compound & case & theory & remark & result \\
\hline
GaN(0001), with OH on three in four of the top Ga atoms and H2O on the rest & reaction O-H* + SiMe3(NMe2) → O-SiMe3* + HNMe2 (SiMe3(NMe2) = (dimethylamino)trimethylsilane), 1.05 nm² cell, gas at 10 Pa & transition-state theory on ωB97M-V//r2SCAN+rVV10 & r2SCAN+rVV10 missed its lab check on sticking probabilities; the polar slab has an unscreened field; the saddle may be that of another motion; the slab has a lower form; with estimated vibrations & log10 of the rate constant of the reaction from the adsorbed state in s⁻¹ (250 °C) -4.7 \\
bare W(110) & reaction Hf(NEtMe)4 → Hf(NEtMe)3* + NEtMe* (Hf(NEtMe)4 = tetrakis(ethylmethylamido)hafnium) at a full inhibitor layer of ethanol (bound by EtOH → C2H5O* + ½ H2; 6.7 per nm²), 1.48 nm² cell, gas at 10 Pa & transition-state theory on optB88-vdW//r2SCAN+rVV10 & not checked against measurements; from a constrained structure, not a true saddle; the inhibitors move aside, over an unknown barrier; with estimated vibrations & log10 of the rate constant of the reaction from the adsorbed state in s⁻¹ (250 °C) -45.4 \\
Ru (0001), bare & reaction [C5H7O2]* + Ru(cymene)(chd) → [C5H7O2]Ru(cymene)* + chd (Ru(cymene)(chd) = (1,3-cyclohexadiene)(p-cymene)ruthenium) at a full inhibitor layer of acetylacetone (enol) (bound by Hacac → C5H7O2* + ½ H2; 2.5 per nm²), 1.57 nm² supercell, gas pressure 10 Pa & transition-state theory on optB88-vdW//r2SCAN+rVV10 & not checked against measurements; from a constrained structure, not a true saddle; the products lie above the transition state; with estimated vibrations & log10 of the rate constant of the reaction from the adsorbed state in s⁻¹ (250 °C) -7.7 \\
amorphous TiO$_2$ with 4.1 OH/nm² & reaction [C5H6N]* + Ru(tmm)(CO)3 → [C5H6N]Ru(tmm)(CO)2* + CO (Ru(tmm)(CO)3 = tricarbonyl(trimethylenemethane)ruthenium) at a full inhibitor layer of pyridine (bound by pyridine + H* → C5H6N*; 1.4 per nm²), less one molecule per cell,, 1.46 nm² supercell, gas pressure 10 Pa & transition-state theory on HSE06-D3(BJ)//r2SCAN+rVV10 & not checked against measurements; an unconfirmed saddle; one patch of a glass that a learned potential made; with estimated vibrations & log10 of the rate constant of the reaction from the adsorbed state in s⁻¹ (250 °C) -6.9 \\
amorphous HfO$_2$ with 6.7 OH/nm² & reaction O-H* + Hf(MeCp)2Me(OMe) → O-Hf(MeCp)2(OMe)* + CH4 (Hf(MeCp)2Me(OMe) = methoxo(methyl)bis(methylcyclopentadienyl)hafnium) at a full inhibitor layer of trimethoxy(propyl)silane (bound by Si(nPr)(OMe)3 + H* → SiC5H13O2* + CH4O; 2.5 per nm²), 1.19 nm² supercell, gas pressure 10 Pa & transition-state theory on ωB97M-V//r2SCAN+rVV10 & not checked against measurements; from a constrained structure, not a true saddle; one patch of a glass that a learned potential made; with estimated vibrations & log10 of the rate constant of the reaction from the adsorbed state in s⁻¹ (250 °C) -38.3 \\
dried a-SiO$_2$ with strained, exposed Si sites and 1.4 free OH/nm² & reaction O-H* + SiHCl3 → O-SiHCl2* + HCl, 1.45 nm² supercell, gas pressure 10 Pa & transition-state theory on optB88-vdW//r2SCAN+rVV10 & r2SCAN+rVV10 missed its lab check on sticking probabilities; a higher saddle may lie on the way; one patch of a glass that a learned potential made; the slab has a lower form; with estimated vibrations & log10 of the rate constant of the reaction from the adsorbed state in s⁻¹ (250 °C) 2.4 \\
amorphous Al2O3 with 7.2 OH per nm² & reaction [C6H6N]* + MoOCl4 → Cl* + [C6H6N]MoOCl3 at a full inhibitor layer of aniline (bound by aniline + OH* → C6H6N* + H2O; 4.5 per nm²), 1.11 nm² cell, gas at 10 Pa & transition-state theory on HSE06-D3(BJ)//r2SCAN+rVV10 & not checked against measurements; a higher saddle may lie on the way; from a constrained structure, not a true saddle; its electronic state is in doubt; one patch of a glass that a learned potential made; the adsorbed precursor is ionized, so this holds only at about one per cell; the constraint may raise the top; the slab has a lower form; with estimated vibrations & log10 of the rate constant of the reaction from the adsorbed state in s⁻¹ (400 °C) -12.1 \\
clean (100) surface of TiN & reaction [C2H6N]* + Ru(EtCp)(dmpd) → dmpd* + [C2H6N]Ru(EtCp)* (Ru(EtCp)(dmpd) = (2,4-dimethylpentadienyl)(ethylcyclopentadienyl)ruthenium) at a full inhibitor layer of bis(dimethylamino)dimethylsilane (bound by SiMe2(NMe2)2 → SiC4H12N* + C2H6N*; 1.1 per nm²), less one molecule per cell,, 1.78 nm² supercell, gas pressure 10 Pa & transition-state theory on optB88-vdW//r2SCAN+rVV10 & not checked against measurements; a structure isn't fully relaxed; from a constrained structure, not a true saddle; its electronic state is in doubt; with estimated vibrations & log10 of the rate constant of the reaction from the adsorbed state in s⁻¹ (250 °C) -24.6 \\